* Nb2SC (Imm2): GGA-PBE (remark: without LO-TO splitting) highest zone-center phonon frequency 535 cm⁻¹